diamond cubic Si (space group Fd-3m), Zn on Si's site | r2SCAN with HSE06 band edges (remark: further charges may be stable) | number of unpaired electrons (q = -1) 1 | number of unpaired electrons (q = -2) 0.00
Al2TeSe2 (space group #109), native Te interstitial (Te(i)) | r2SCAN+rVV10 with HSE06 band edges | number of unpaired electrons (q = +2) 0.00 | number of unpaired electrons (q = 0) 0.00 | number of unpaired electrons (q = -1) 1 | number of unpaired electrons (q = -2) 0.00
ordered Ga0.75Al0.25N (space group #6), N-on-Al antisite defect (N(Al)) | r2SCAN with HSE06 band edges | number of unpaired electrons (q = +2) 0.00 | number of unpaired electrons (q = +1) 1 | number of unpaired electrons (q = 0) 0.00 | number of unpaired electrons (q = -1) 1 | number of unpaired electrons (q = -2) 0.00
Mg2ZnSeS2 (space group #36), Se monovacancy (V(Se)) | r2SCAN with HSE06 band edges | number of unpaired electrons (q = +2) 0.00 | number of unpaired electrons (q = 0) 0.00 | number of unpaired electrons (q = -1) 1 | number of unpaired electrons (q = -2) 0.00
Lu2WO6 (space group #19), Cl-on-O substitution (Cl(O)), Wyckoff position 4a (0.18, 0.64, 0.82) | r2SCAN with HSE06 band edges | number of unpaired electrons (q = +1) 0.00 | number of unpaired electrons (q = 0) 1
niobium pentoxide (space group #1), Cl-on-O substitution (Cl(O)), Wyckoff position 1a (0.62, 0.4, 0.85) | r2SCAN with HSE06 band edges (remark: further charges may be stable) | number of unpaired electrons (q = +1) 0.00 | number of unpaired electrons (q = 0) 1
AgIn3P2Te2 (space group #115), Ni-on-In substitution (Ni(In)), crystallographic site 1d, (x, y, z) = (0, 0, 0.5) | r2SCAN+rVV10 with HSE06 band edges (remark: further charges may be stable) | number of unpaired electrons (q = -1) 2 | number of unpaired electrons (q = -2) 1
Ca4AsPO (space group #107), C-on-As substitution (C(As)) | r2SCAN with HSE06 band edges | number of unpaired electrons (q = +1) 2 | number of unpaired electrons (q = 0) 1 | number of unpaired electrons (q = -1) 0.00
CuIn2PS2 (space group #119), O-on-P substitution (O(P)) | r2SCAN with HSE06 band edges (remark: further charges may be stable) | number of unpaired electrons (q = 0) 1 | number of unpaired electrons (q = -1) 0.00
ordered Hf0.75Zr0.25S2 (space group #166), Fe-on-Hf substitution (Fe(Hf)) | r2SCAN+rVV10 with HSE06 band edges | number of unpaired electrons (q = +1) 3 | number of unpaired electrons (q = -1) 5 | number of unpaired electrons (q = -2) 4
CdZn4Se4S (space group Imm2), Li on Cd's site | r2SCAN with HSE06 band edges (remark: further charges may be stable) | number of unpaired electrons (q = 0) 1 | number of unpaired electrons (q = -1) 0.00
LaY7O12 (space group #15), N-on-O substitution (N(O)), 8f (0.11, 0.13, 0.76) | r2SCAN with HSE06 band edges | number of unpaired electrons (q = +3) 2 | number of unpaired electrons (q = +2) 1 | number of unpaired electrons (q = +1) 0.00 | number of unpaired electrons (q = 0) 1 | number of unpaired electrons (q = -1) 0.00
Ca2Hf7O16 (space group #148), Cl-on-O substitution (Cl(O)), 18f (0.01, 0.29, 0.96) | r2SCAN with HSE06 band edges | number of unpaired electrons (q = +1) 0.00 | number of unpaired electrons (q = 0) 1 | number of unpaired electrons (q = -1) 0.00
delafossite copper indium oxide (space group #166), In-on-Cu antisite defect (In(Cu)) | r2SCAN with HSE06 band edges (remark: further charges may be stable) | number of unpaired electrons (q = +2) 0.00 | number of unpaired electrons (q = +1) 1 | number of unpaired electrons (q = 0) 0.00
matlockite-type strontium fluorochloride (space group #129), F monovacancy (V(F)) | r2SCAN with HSE06 band edges | number of unpaired electrons (q = +1) 0.00 | number of unpaired electrons (q = 0) 1 | number of unpaired electrons (q = -1) 0.00
La3CoWO6S3 (space group #176), Mg-on-La substitution (Mg(La)) | r2SCAN with HSE06 band edges (remark: further charges may be stable) | number of unpaired electrons (q = 0) 1 | number of unpaired electrons (q = -1) 0.00